Calculated properties

low-cristobalite SiO2(101) (single-silanol coverage: 4.9 nm⁻²), band of the O-H stretch of hydrogen-bonded OH bonded to Si (the higher in wavenumber of 2 such; one mode per cell) at the reacting site after the step O-HfCl3* + HCOOH → O-HfCl2(O2CH)* + HCl (earlier: HfCl4 binds at O-H and loses Cl as HCl), cell covering 1.6 square nanometres by r2SCAN+rVV10 (remark: such values missed their lab check in r2SCAN+rVV10; the product may have lower forms; rough for a hydrogen-bonded group) => anharmonic frequency (Morse estimate) 3488 cm⁻¹
hydroxylated monoclinic HfO2(-111), with 2.3 terminal OH and 2.3 bridging OH per nm², band of the O-H stretch of hydrogen-bonded OH bonded to two Hf (2 modes per cell) at the reacting site before the step O-H* + MoOCl4 → O-MoOCl3* + HCl, 1.3 nm² cell by r2SCAN+rVV10 (remark: such values missed their lab check in r2SCAN+rVV10; other bonds also changed, which the equation doesn't show; rough for a hydrogen-bonded group) => anharmonic frequency (Morse estimate) 2811 cm⁻¹